DFT results

Within PBEsol ΔSCF on r²SCAN geometries, Mg on B's site next to Mg on B's site in h-BN (space group P63/mmc) (at the measured lattice, charge 0, atom: Mg with 4 N at 1.98 to 2.24 Å, part of the defect) (remark: such values missed their lab check, which had only other elements; the frozen core may make Mg's shifts 10 to 20% too large) is found to have a ΔEB(Mg 2p) relative to Mg_B (q = -1) of 2.61 eV.

Within r²SCAN+rVV10//rev-vdW-DF2, SiHF adsorbed on Si-terminated HfSi(210) (axes b < c < a) (remark: the same calculation in rev-vdW-DF2 missed its lab check) is found to have a reaction energy to form it from the gases HF, SiH4 and H2 of -1.81 eV.

Within HSE06 on r²SCAN geometries, an ordered alloy with As on 1 of 8 P sites in InP (space group F-43m) (neutral In8P7As cell of symmetry F-43m, in tension along [111], other stresses relaxed) (remark: not checked against measurements; earlier instabilities weren't tested) is found to have an ideal tensile strength estimated at the r2SCAN peak strain of 12.2 GPa.

a SnS2-supported SnSSe layer (Se-Sn-S bottom to top) in the registry halfway between AbC AcB and AbC BaC (sites lettered from the bottom, anions in capitals, strained to a common lattice) was studied in HSE06-D3(BJ) on r²SCAN+rVV10 geometries (remark: not checked against measurements), where its electrostatic potential difference (vacuum above minus vacuum below) equals -297.6 mV.

The Si knock-on in Si2N2O (disilicon dinitride oxide) (sinoite structure, axes c < b < a, bonded to 3 N and 1 O, 200-atom cell at 0 K, kicked along [0.15 0.22 -1], 48° from pointing at a bonded neighbour, on a line that passes 0.8 Å from the N atom 3.1 Å ahead, one trajectory after a recoil of 61.6 eV) was studied in r²SCAN molecular dynamics, where its potential energy relative to the perfect crystal at 37.16 fs equals 38.29 eV, its potential energy relative to the perfect crystal at 54.68 fs equals 46.95 eV, its potential energy relative to the perfect crystal at 83.12 fs equals 41.91 eV, its potential energy relative to the perfect crystal at 123.6 fs equals 35.35 eV, its potential energy relative to the perfect crystal at 183.64 fs equals 33.70 eV and its potential energy relative to the perfect crystal at 275.7 fs equals 31.72 eV.

The recoil ejection of RuH from the surface of Ru(0001), with a full layer of H in fcc hollows (kick along the outward normal to the group RuH as a whole with ligands that it shared with its neighbours, which has 9 Ru-Ru, 2 Ru-H and 2 H-Ru bonds to the surface and whose Ru lies 1.04 Å below the highest atom, 1.01 nm² cell at 0 K, one trajectory after a recoil of 8.631 eV, the departing fragment being the kicked atoms with any ligands that hung on them, less any that have broken away) was studied in r²SCAN molecular dynamics, where its rise of the leaving fragment at t = 140.86 fs equals 3.50 angstrom and its rise of the leaving fragment at t = 187.72 fs equals 4.00 angstrom.

Within r²SCAN on r²SCAN+rVV10 geometries, an F atom (bonded to Cl) of intact adsorbed ClF3 on bare monoclinic ZrO2(-111) (coverage 0.75 per nm²) (remark: at best metastable, as a reacted form is lower) is found to have a ground-state q_Bader(F) of -0.45 e.

A Ga atom (bonded to 4 O; 2.74 Å from the defect) at interstitial H (charge -1; as a hydroxyl; nearest metals Zn at 2.6 Å, Zn at 2.6 Å, In at 2.6 Å, In at 2.6 Å and Ga at 2.7 Å) in amorphous InGaZnO_x (In/Ga/Zn molar ratio 5/1/3) was studied in r²SCAN (remark: such values missed their lab check; a learned potential made the glass; metals trap two of the electrons, and in HSE06 such forms are almost never as stable as charge +1; includes a lasting rearrangement of the glass), where its ⁷¹Ga C_Q equals -7.8 MHz and its quadrupolar asymmetry equals 0.69.